DFT (PBEsol) run on Re-doped Σ11 (113)[1-10] symmetric tilt grain boundary in bcc Mo, one solute atom per 0.99 nm² (remark: the same calculation in r2SCAN missed its lab check) finished: ΔE_seg for the most stable segregation site, bulk Mo substitutional reference (negative = attractive) = -0.44 eV
scalar-relativistic Hartree-Fock run on isolated Ne⁰–K⁰ atom pair, lowest electronic state found, head-on collision, by centre-of-mass energy (remark: not checked against measurements) finished: minimum approach distance at an energy of 1 eV = 2.066 angstrom, minimum approach distance at an energy of 3 eV = 1.780 angstrom, minimum approach distance at an energy of 10 eV = 1.473 angstrom, minimum approach distance at an energy of 30 eV = 1.164 angstrom, minimum approach distance at an energy of 100 eV = 0.816 angstrom, minimum approach distance at an energy of 300 eV = 0.594 angstrom
LAK on r2SCAN geometries run on amorphous InGaZnO4 (a-InGaZnO4), O atom (bonded to 2 In and 1 Ga; 3.91 Å from the defect) at interstitial H (charge -1; as H on metal; nearest metals In at 1.8 Å, Zn at 2.0 Å, Ga at 2.9 Å, Ga at 3.0 Å and Ga at 3.2 Å) (remark: such values missed their lab check; a learned potential made the glass; usually not the lowest form at this charge; includes a lasting rearrangement of the glass) finished: C_Q (e²qQ/h) of ¹⁷O = -4.86 MHz
optB88-vdW//rev-vdW-DF2 run on the reaction SiH2Cl2* → SiHCl2* + H* on Si-terminated PtSi(011) (axes b < a < c) (remark: the same calculation in rev-vdW-DF2 missed its lab check) finished: transition-state energy relative to the adsorbed reactant = 0.40 eV, apparent activation energy relative to the gas-phase reactant = -0.06 eV
LDA on rescaled PBEsol geometries run on Al (space group Fm-3m, #225), A-type step on the (111) surface, unreconstructed, one layer high (remark: not checked against measurements; not converged with the slab's thickness or the k-mesh; not resolved from the numerical error) finished: step-step repulsion strength A (energy per length A/w² at step spacing w) = 153 meV Å
DD-PBE0 on HSE06 geometries run on 4H-SiC, boron–oxygen defect pair (B(C)–O(C)), 4H polytype, charge 0, spin 1/2, on the hexagonal site of C and the quasi-cubic site of C, about Cs symmetry, nucleus: C with 4 Si at 1.87 to 1.88 Å, 1.87 Å from the atom with the most spin finished: A_iso(¹³C) = 6.09 MHz, dipolar ¹³C hyperfine coupling constant T (A∥ = a_iso + 2T) = 3.46 MHz, Voronoi spin population of the atom = 0.041 electrons
transition-state theory on PBE0-D3(BJ) run on gas-phase reaction AlH2Et → AlH3 + C2H4 (remark: not checked against measurements; the saddle lies below the separated products) finished: log10 k_uni (s⁻¹) in the high-pressure limit at 200 °C = -0.4, log10 k_uni (s⁻¹) in the high-pressure limit at 300 °C = 1.9, log10 k_uni (s⁻¹) in the high-pressure limit at 400 °C = 3.5
ωB97M-V//ωB97X-D3(BJ) run on gaseous MgCl(OSiMe3), name: chloro(trimethylsiloxo)magnesium (remark: not checked against measurements) finished: vertical ionization energy = 9.80 eV, adiabatic ionisation potential (AIP) = 8.96 eV, vertical EA = 0.27 eV, adiabatic EA = 0.77 eV, VDE of the anion = 1.66 eV
RPBE + defect scattering theory run on VSi2 (space group P6222), Cu on Si's site (remark: not checked against measurements; only the initial slope, as a whole at.% may add far less) finished: Tr(Δρ0)/(3c) (c → 0) = 34.8 μΩ cm per at.%
PBE0-D3(BJ) run on gas-phase reaction Al(CH3)2Cp → AlCp + C2H6 (remark: not checked against measurements) finished: ΔH_rxn at 298 K = 51.2 kJ mol⁻¹, entropy change of the reaction at 298 K and 1 bar = 107 J/(mol K)
r2SCAN meta-GGA run on yttrium–scandium co-doped tetragonal HfO2 (P42/nmc), on 6.25% and 6.25% of cation sites respectively, with 3.12% of O sites vacant as compensation, stress-free, one quasi-random Hf28Y2Sc2O62 cell (remark: not checked against measurements; the tetragonal cell is distorted, and is tetragonal only on average) finished: min(apc, bpc, cpc) = 5.102 angstrom, intermediate edge length of the pseudocubic cell = 5.106 angstrom, longest pseudocubic lattice constant = 5.138 angstrom
r2SCAN+rVV10 run on a free-standing (100) film of 6 cation layers cut from rock salt (Fm-3m) GaN, bare (remark: not checked against measurements; the k-mesh can miss a band edge) finished: two-surface average ionization energy (IE) = 4.82 eV, electron affinity E_vac − EC (avg. of both sides) = 4.20 eV, computed electronic band gap (counting any surface states) = 0.62 eV